Computed values

r2SCAN predicts that cubic Mn3GeC in Pm-3m has an electronic density of states near the Fermi level (within about 0.2 eV) of 0.937 states/eV per atom, a spin polarization near E_F of -29.96 % and a largest single-site spin moment (m_max) of 2.689 μB. PBE gives orthorhombic ZrVMn in Imma (+1.5% uniaxial strain parallel to [010]) an electronic density of states near the Fermi level (within about 0.2 eV) of 0.859 states/eV per atom, a ΔE vs. the undeformed cell of 1.531 meV per atom and a σ (uniaxial, tension positive) of 2.211 GPa.